| crystal | system | theory | remark | result |
|---|---|---|---|---|
| monoclinic HfO2(001) (aminated, bridging NH2: 3.8 nm⁻², bridging OH: 3.8 nm⁻²) | reaction O-H* + MoO2Cl2 → O-MoO2Cl* + HCl at a full inhibitor layer of aniline (bound by aniline + NH2* → C6H6N* + NH3; 3.8 per nm²), less one molecule per cell,, slab cell with a surface area of 1.06 nm² | HSE06-D3(BJ)//r²SCAN+rVV10 | not checked against measurements; from a constrained structure, not a true saddle; the slab has a lower form; the true top may be higher | TS energy relative to separated reactants -0.16 eV; activation barrier relative to the adsorbed state 1.51 eV; shift of the transition-state energy by the inhibitor, inhibited less uninhibited surface, each at its best site 0.64 eV |
| bare TiN(100) | reaction CH3O3S* → CH3O2S* + O* at a full inhibitor layer of methanesulfonic acid (bound by MeSO3H → CH3SO3* + ½ H2; 5.6 per nm²), 1.78 nm² cell | transition-state theory on optB88-vdW//r²SCAN+rVV10 | r2SCAN+rVV10 missed its lab check on layers' densities and losses; with estimated vibrations | Arrhenius activation energy of the forward reaction at 250 °C 1.65 eV; log10(k_f/s⁻¹) at 250 °C -2.1; log10(r_fwd / s⁻¹) per site at 250 °C, reverse reaction neglected -2.1 |
| methylated amorphous SiO2 (a model of SiOCH), with 2.8 Si-CH3 and 1.4 OH per nm², carrying the product of O-H* + CoCp2 → O-Co(C5H5)* + CpH | reaction Co(C5H5)* + H2 → CoH* + CpH, cell footprint 1.45 nm², gas pressure set to 10 Pa | transition-state theory on rev-vdW-DF2//r²SCAN+rVV10 | not checked against measurements; a spin crossing wasn't calculated; one patch of a glass that a learned potential made; the precursor's own reaction is doubtful; the product can fall back, so it assumes a further step that takes 1 s; the slab may have a lower form | log10 of the net rate per site in s⁻¹ at 150 °C, ignoring competing reactions -11.2; log10 of the net rate per site in s⁻¹ at 250 °C, ignoring competing reactions -11.1; log10 of the net rate per site in s⁻¹ at 350 °C, ignoring competing reactions -9.3; log10 of the net rate per site in s⁻¹ at 450 °C, ignoring competing reactions -7.0 |
| W(110) (clean surface) | reaction MoO2Br2 → MoO2Br* + Br* at a full inhibitor layer of (dimethylamino)trimethylsilane (bound by SiMe3(NMe2) → SiC5H14N* + ½ H2; 2.0 per nm²), less one molecule per cell,, slab cell with a surface area of 1.48 nm² | rev-vdW-DF2//r²SCAN+rVV10 | not checked against measurements | TS energy relative to separated reactants -4.74 eV; shift of the transition-state energy by the inhibitor, inhibited less uninhibited surface, each at its best site 0.29 eV; reaction energy from the separated reactants to the adsorbed products -5.07 eV |